Computed values

## Sr3RbAsSe2 (space group P4/mmm), -3% biaxial strain in the (001) plane, other dimensions held
PET-OMat-S (machine-learned potential) results
strain energy per atom: 14.99 meV per atom
average of the two in-plane principal stresses (tension taken as positive): -2.335 GPa

## Ga2NAs (space group P-4m2), +2.25% shear strain between [001] and [110]
PBE+D3 results
strain energy per atom: 1.783 meV per atom
shear stress τ: 1.482 GPa

## Zn2Mg3O5 (space group R-3m), +3% uniaxial strain along [0001], other dimensions held
rigid-ion Morse (force field) results
strain energy per atom: 8.213 meV per atom
uniaxial stress (tension positive): 9.315 GPa

## NbTaO5 (space group Pmn21), +3% uniaxial strain along [001], other dimensions held
GGA-PBE results
remark: doubtful
strain energy per atom: 11.15 meV per atom

## Cd2SSe (space group P4/mmm), -1.6% uniaxial strain along [001]
GGA-PBEsol results
strain energy per atom: 1.922 meV per atom
uniaxial stress (tension positive): -1.667 GPa

## AlGa2As2Sb (space group Cm), -0.75% uniaxial strain along [001]
PET-OMAD-S+D3(BJ) (machine-learned potential) results
strain energy per atom: 0.245 meV per atom
uniaxial stress (tension positive): -0.447 GPa

## Ti3SrCa2O9 (space group Amm2), -3% uniaxial strain along [100]
rigid-ion Morse (force field) results
remark: doubtful
strain energy per atom: 7.324 meV per atom
uniaxial stress (tension positive): -6.936 GPa

## Co2Pd (space group P-3m1), +1.5% biaxial strain in the (0001) plane, other dimensions held
MEAM (force field) results
strain energy per atom: 8.120 meV per atom
average of the two in-plane principal stresses (tension taken as positive): 6.665 GPa

## Mo3WS4Se4 (space group P3m1), +3% uniaxial strain along [11-20]
GFN1-xTB (tight binding) results
remark: doubtful: it relaxed to a cell whose proportions differ from the given one's by over 8%
strain energy per atom: 6.838 meV per atom
uniaxial stress (tension positive): 3.831 GPa

## cuprite Cu2O, +1.5% biaxial strain in the (001) plane, other dimensions held
rigid-ion Morse (force field) results
strain energy per atom: 3.790 meV per atom
average of the two in-plane principal stresses (tension taken as positive): 2.991 GPa

## rock-salt ScN, +3% biaxial strain in the (001) plane, other dimensions held
TPSS results
strain energy per atom: 28.04 meV per atom
average of the two in-plane principal stresses (tension taken as positive): 12.83 GPa

## Sc2InGaO6 (space group R3), -1.5% uniaxial strain along [11-20]
MACE-MPA-0 (machine-learned potential) results
strain energy per atom: 1.677 meV per atom
uniaxial stress (tension positive): -2.961 GPa